Crystal  System  Method  Remark  q_Bader(attacked C) [e]  Bader charge of the double bond's other C [e]
hydrogenated amorphous carbon (a-C:H) with 36% H (modelled as C96H54)  reaction C=C + HF → C(F)-CH of one molecule with one C=C bond, at one 1.35 Å bond picked as typical, with the attacked C bonded to 3 C, and the double bond's other C to 1 H and 2 C at angles of 120° and 124° to the bond, before the molecule comes  r2SCAN+rVV10  the glass is a bond-switching model  -0.13  0.10